{"compound": "Fm-3m NaCl(100) on I-42d CdGeAs2(100)", "method": "r²SCAN+rVV10 with HSE06 band edges", "valence offset (film less substrate) [eV]": -3.21, "conduction offset (film less substrate) [eV]": 3.02}
{"compound": "trigonal CaI2 (0001)/hexagonal MgTe (10-10)", "method": "r²SCAN+rVV10", "work of separation [J/m²]": 0.174, "shortest distance across [Å]": 3.48, "interface dipole [eV]": -0.828}
{"compound": "Sr-terminated orthorhombic perovskite-structured SrHfO3 (010)–Pt (001) interface", "method": "r²SCAN+rVV10 with HSE06 band edges", "electron barrier [eV]": 2.91}
{"compound": "tetragonal Sr2Nb5O9 (001)/orthorhombic IrSi (101), coincidence cell 2", "method": "r²SCAN+rVV10", "work of separation [J/m²]": 1.59, "shortest distance across [Å]": 1.72, "contact potential [eV]": -3.83}
{"compound": "Al(As) alloy at 600 K", "method": "r2SCAN meta-GGA", "free energy of segregation to grain boundaries [eV]": -0.499, "segregation energy at the deepest site [eV]": -0.600, "volume added per dissolved atom [Å³]": 3.06}
{"compound": "P42/mnm GeO2(100) on Fm-3m PbTe(100)", "method": "r²SCAN+rVV10", "work of separation [J/m²]": 0.404, "shortest distance across [Å]": 2.84, "interface dipole [eV]": 0.557}
{"compound": "Ni3ZnAl6", "space_group": "P-3m1", "method": "r2SCAN meta-GGA", "mass that the first step takes up as Al [%]": 20.1}
{"compound": "cubic TmTl (110)/cubic SrO (100), coincidence cell 2", "method": "r²SCAN+rVV10", "shortest distance across [Å]": 2.19, "interface dipole [eV]": 3.46}